CaMgAg4Ga2 (space group #166) was studied in DFT (r2SCAN), where its per-atom electron population of the occupied Ag(4d) states equals 9.8, its occupied Ag 4d band centre relative to EF equals -5.38 eV, its per-atom electron population of the occupied Ga(4s) states equals 1.5, its occupied Ga 4s band centre relative to EF equals -6.34 eV, its per-atom electron population of the occupied Ga(4p) states equals 3.0 and its occupied Ga 4p band centre relative to EF equals -2.66 eV.

LaMgIn (space group #74) was studied in DFT (r2SCAN), where its per-atom electron population of the occupied In(5p) states equals 2.6 and its occupied In 5p band centre relative to EF equals -2.03 eV.

KPuGeO5 (space group C2/c) was studied in r2SCAN+U, where its per-atom electron population of the occupied Ge(4s) states equals 0.6, its mean energy of the filled germanium 4s states measured from the valence band edge equals -7.03 eV, its per-atom electron population of the occupied Ge(4p) states equals 0.9, its mean energy of the filled germanium 4p states measured from the valence band edge equals -3.96 eV, its per-atom electron population of the occupied O(2p) states equals 4.8 and its mean energy of the filled oxygen 2p states measured from the valence band edge equals -2.32 eV.

fcc nickel monohydride was studied in DFT (r2SCAN), where its per-atom electron population of the occupied Ni(3d) states equals 8.9, its occupied Ni 3d band centre relative to EF equals -1.92 eV, its per-atom electron population of the occupied H(1s) states equals 1.2 and its occupied H 1s band centre relative to EF equals -8.06 eV.

Within DFT (r2SCAN), ordered In0.5Al0.5F2 (space group #123) is found to have a per-atom electron population of the occupied F(2p) states of 5.7 and a mean energy of the filled fluorine 2p states measured from the valence band edge of -4.18 eV.

Within DFT (r2SCAN), Ca3Ag3Sb2As (space group #189) is found to have a per-atom electron population of the occupied As(4s) states of 1.8, an occupied As 4s band centre relative to EF of -11.13 eV, a per-atom electron population of the occupied As(4p) states of 4.6 and an occupied As 4p band centre relative to EF of -2.83 eV.

Within DFT (r2SCAN), YCd3 (space group #63) is found to have a per-atom electron population of the occupied Y(4d) states of 2.8, an occupied Y 4d band centre relative to EF of -1.61 eV, a per-atom electron population of the occupied Cd(4d) states of 10 and an occupied Cd 4d band centre relative to EF of -9.10 eV.

Within r2SCAN+U, BaAcMnO4 (space group #107) is found to have a per-atom electron population of the occupied Ba(5p) states of 5.8, an occupied Ba 5p band centre relative to EF of -12.00 eV, a per-atom electron population of the occupied Mn(3d) states of 4.9, an occupied Mn 3d band centre relative to EF of -4.26 eV, a per-atom electron population of the occupied Ac(6d) states of 1.1 and an occupied Ac 6d band centre relative to EF of -3.78 eV.

Within DFT (r2SCAN), Sr2BiGaO6 (space group I4/m) is found to have a per-atom electron population of the occupied Bi(6s) states of 1.0, a mean energy of the filled bismuth 6s states measured from the valence band edge of -8.77 eV, a per-atom electron population of the occupied Bi(6p) states of 1.1, a mean energy of the filled bismuth 6p states measured from the valence band edge of -3.96 eV, a per-atom electron population of the occupied Ga(4s) states of 0.5 and a mean energy of the filled gallium 4s states measured from the valence band edge of -5.98 eV.

C13H16BNO2 (space group #15) was studied in r2SCAN+rVV10, where its per-atom electron population of the occupied O(2p) states equals 4.7, its mean energy of the filled oxygen 2p states measured from the valence band edge equals -3.29 eV, its per-atom electron population of the occupied N(2p) states equals 3.3 and its mean energy of the filled nitrogen 2p states measured from the valence band edge equals -4.41 eV.

Ba3YPtRuO9 (space group #12) was studied in DFT (r2SCAN), where its per-atom electron population of the occupied Ba(5p) states equals 5.9, its mean energy of the filled barium 5p states measured from the valence band edge equals -11.71 eV, its per-atom electron population of the occupied Y(4d) states equals 1.4, its mean energy of the filled yttrium 4d states measured from the valence band edge equals -3.46 eV, its per-atom electron population of the occupied Pt(5d) states equals 7.6 and its mean energy of the filled platinum 5d states measured from the valence band edge equals -3.88 eV.

Within DFT (r2SCAN), terbium triformate (Tb(HCO2)3) (space group #160) is found to have a per-atom electron population of the occupied O(2p) states of 4.7 and a mean energy of the filled oxygen 2p states measured from the valence band edge of -3.20 eV.

Within DFT (r2SCAN), BaHgP2O7 (space group #2) is found to have a per-atom electron population of the occupied Ba(5p) states of 6.0, a mean energy of the filled barium 5p states measured from the valence band edge of -10.31 eV, a per-atom electron population of the occupied Hg(5d) states of 9.9, a mean energy of the filled mercury 5d states measured from the valence band edge of -4.62 eV, a per-atom electron population of the occupied P(3p) states of 1.1 and a mean energy of the filled phosphorus 3p states measured from the valence band edge of -5.33 eV.

Si(SO4)2 (space group #12) was studied in r2SCAN+rVV10, where its per-atom electron population of the occupied Si(3p) states equals 1.0, its mean energy of the filled silicon 3p states measured from the valence band edge equals -7.03 eV, its per-atom electron population of the occupied S(3p) states equals 1.3, its mean energy of the filled sulfur 3p states measured from the valence band edge equals -6.34 eV, its per-atom electron population of the occupied O(2p) states equals 4.8 and its mean energy of the filled oxygen 2p states measured from the valence band edge equals -3.06 eV.

Within DFT (r2SCAN), BaCaHfZrO6 (space group F-43m) is found to have a per-atom electron population of the occupied Ba(5p) states of 5.9, a mean energy of the filled barium 5p states measured from the valence band edge of -10.48 eV, a per-atom electron population of the occupied Hf(5d) states of 1.8, a mean energy of the filled hafnium 5d states measured from the valence band edge of -2.92 eV, a per-atom electron population of the occupied Zr(4d) states of 1.8 and a mean energy of the filled zirconium 4d states measured from the valence band edge of -2.94 eV.

Within DFT (r2SCAN), Pd2AgAl (space group P4/mmm) is found to have a per-atom electron population of the occupied Pd(4d) states of 9.4, an occupied Pd 4d band centre relative to EF of -3.39 eV, a per-atom electron population of the occupied Ag(4d) states of 9.9, an occupied Ag 4d band centre relative to EF of -4.45 eV, a per-atom electron population of the occupied Al(3p) states of 2.1 and an occupied Al 3p band centre relative to EF of -4.29 eV.

C12H9Ag3As2N2O12 (space group P-1) was studied in r2SCAN+rVV10, where its per-atom electron population of the occupied Ag(4d) states equals 9.8, its mean energy of the filled silver 4d states measured from the valence band edge equals -2.13 eV, its per-atom electron population of the occupied C(2p) states equals 2.7, its mean energy of the filled carbon 2p states measured from the valence band edge equals -5.90 eV, its per-atom electron population of the occupied As(4s) states equals 0.6 and its mean energy of the filled arsenic 4s states measured from the valence band edge equals -10.25 eV.

LaAm5N6 (space group C2/m) was studied in DFT (r2SCAN), where its per-atom electron population of the occupied Am(5f) states equals 6.3, its occupied Am 5f band centre relative to EF equals -0.74 eV, its per-atom electron population of the occupied N(2p) states equals 3.8 and its occupied N 2p band centre relative to EF equals -2.58 eV.

LiRhPdIn (space group #216) was studied in DFT (r2SCAN), where its per-atom electron population of the occupied In(5p) states equals 2.1 and its occupied In 5p band centre relative to EF equals -2.93 eV.

Ca5Bi2Sb2 (space group Cmce) was studied in r2SCAN+rVV10, where its per-atom electron population of the occupied Bi(6s) states equals 1.8, its occupied Bi 6s band centre relative to EF equals -10.17 eV, its per-atom electron population of the occupied Bi(6p) states equals 4.9, its occupied Bi 6p band centre relative to EF equals -1.54 eV, its per-atom electron population of the occupied Sb(5s) states equals 1.8 and its occupied Sb 5s band centre relative to EF equals -9.55 eV.

Within r2SCAN+U, CoFeO(PO4) (space group #62) is found to have a per-atom electron population of the occupied Co(3d) states of 7.2, a mean energy of the filled cobalt 3d states measured from the valence band edge of -2.40 eV, a per-atom electron population of the occupied Fe(3d) states of 5.6, a mean energy of the filled iron 3d states measured from the valence band edge of -5.90 eV, a per-atom electron population of the occupied P(3p) states of 1.0 and a mean energy of the filled phosphorus 3p states measured from the valence band edge of -6.11 eV.

Mg6NiIn2 (space group #189) was studied in DFT (r2SCAN), where its per-atom electron population of the occupied Ni(3d) states equals 9.2, its occupied Ni 3d band centre relative to EF equals -1.54 eV, its per-atom electron population of the occupied In(5s) states equals 1.6, its occupied In 5s band centre relative to EF equals -5.56 eV, its per-atom electron population of the occupied In(5p) states equals 3.3 and its occupied In 5p band centre relative to EF equals -2.55 eV.

W3MoTe4Se4 (space group #156) was studied in r2SCAN+rVV10, where its per-atom electron population of the occupied W(5d) states equals 5.0, its mean energy of the filled tungsten 5d states measured from the valence band edge equals -3.07 eV, its per-atom electron population of the occupied Mo(4d) states equals 5.5, its mean energy of the filled molybdenum 4d states measured from the valence band edge equals -2.36 eV, its per-atom electron population of the occupied Te(5s) states equals 1.8 and its mean energy of the filled tellurium 5s states measured from the valence band edge equals -11.39 eV.

Within DFT (r2SCAN), Sc2ZrZn9 (space group #166) is found to have a per-atom electron population of the occupied Sc(3d) states of 2.2, an occupied Sc 3d band centre relative to EF of -1.44 eV, a per-atom electron population of the occupied Zr(4d) states of 3.7, an occupied Zr 4d band centre relative to EF of -1.62 eV, a per-atom electron population of the occupied Zn(3d) states of 10 and an occupied Zn 3d band centre relative to EF of -7.60 eV.

Within DFT (r2SCAN), Bi4PdO7 (space group C2/m) is found to have a per-atom electron population of the occupied O(2p) states of 5.0 and a mean energy of the filled oxygen 2p states measured from the valence band edge of -3.39 eV.

HfZrAuC (space group R3m) was studied in DFT (r2SCAN), where its per-atom electron population of the occupied C(2p) states equals 3.3 and its occupied C 2p band centre relative to EF equals -3.38 eV.

Within DFT (r2SCAN), TiBiSb (space group #69) is found to have a per-atom electron population of the occupied Sb(5s) states of 1.7, an occupied Sb 5s band centre relative to EF of -9.55 eV, a per-atom electron population of the occupied Sb(5p) states of 3.5 and an occupied Sb 5p band centre relative to EF of -3.23 eV.

Y3Mg3IrCuGa (space group P-6) was studied in DFT (r2SCAN), where its per-atom electron population of the occupied Y(4d) states equals 2.3, its occupied Y 4d band centre relative to EF equals -1.95 eV, its per-atom electron population of the occupied Ir(5d) states equals 8.2, its occupied Ir 5d band centre relative to EF equals -2.53 eV, its per-atom electron population of the occupied Cu(3d) states equals 9.8 and its occupied Cu 3d band centre relative to EF equals -3.15 eV.

Within DFT (r2SCAN), Sc4W2Sn3C3 (space group #15) is found to have a per-atom electron population of the occupied Sn(5p) states of 2.8, an occupied Sn 5p band centre relative to EF of -3.37 eV, a per-atom electron population of the occupied C(2p) states of 3.3 and an occupied C 2p band centre relative to EF of -3.89 eV.

Within r2SCAN+rVV10, Cs2N2Br (space group #12) is found to have a per-atom electron population of the occupied Cs(5p) states of 6.0, a mean energy of the filled cesium 5p states measured from the valence band edge of -10.17 eV, a per-atom electron population of the occupied N(2p) states of 3.4, a mean energy of the filled nitrogen 2p states measured from the valence band edge of -7.41 eV, a per-atom electron population of the occupied Br(4p) states of 5.8 and a mean energy of the filled bromine 4p states measured from the valence band edge of -4.16 eV.

Within DFT (r2SCAN), AgGa3Sn (space group #11) is found to have a per-atom electron population of the occupied Sn(5s) states of 1.4, an occupied Sn 5s band centre relative to EF of -6.92 eV, a per-atom electron population of the occupied Sn(5p) states of 2.3 and an occupied Sn 5p band centre relative to EF of -3.22 eV.

Au2Zn (space group I4/mmm) was studied in DFT (r2SCAN), where its per-atom electron population of the occupied Au(5d) states equals 9.8, its occupied Au 5d band centre relative to EF equals -4.77 eV, its per-atom electron population of the occupied Zn(3d) states equals 10 and its occupied Zn 3d band centre relative to EF equals -7.88 eV.